DFT results

Calculations on gaseous RuI2(CO)4 (name: tetracarbonyldiiodoruthenium) with ωB97M-V//ωB97X-D3(BJ) yield a root-mean-square radius of the orbital occupied by the excess electron in the dissociated anion of 2.0 Å.
With ωB97M-V//ωB97X-D3(BJ), we obtain for gaseous InMe2(PH3) (name: dimethyl(phosphine)indium) a root-mean-square radius of the orbital occupied by the excess electron in the dissociated anion of 2.3 Å.
With ωB97M-V//ωB97X-D3(BJ), we obtain for gaseous AlMe2(OH2) (name: aquadimethylaluminium) a root-mean-square radius of the orbital occupied by the excess electron in the dissociated anion of 2.2 Å.
Calculations on gaseous GaMe2(NH3) (name: amminedimethylgallium) with ωB97M-V//ωB97X-D3(BJ) yield a root-mean-square radius of the orbital occupied by the excess electron in the dissociated anion of 2.2 Å.